First-principles data

| Crystal | Symmetry | Case | Method | Result |
|---|---|---|---|---|
| Li3Cu5Ge4 | P3m1 | - | a learned potential, on a structure that the potential relaxed and DFT didn't | volume of the MLFF-optimized structure without DFT optimization 13.69 A^3/atom; MLFF formation energy E_form of the MLFF-optimised structure without DFT re-optimisation -0.085 eV/atom; energy relative to competing phases from a machine-learning potential, on a geometry optimized with the potential but not with DFT 108 meV atom⁻¹ |
| BaPt | P63/mmc | no spin | r2SCAN+rVV10 | mass density 9.24 g/cm³; cohesive energy (E_coh) 5.03 eV/atom; D(EF) 0.244 per eV per atom |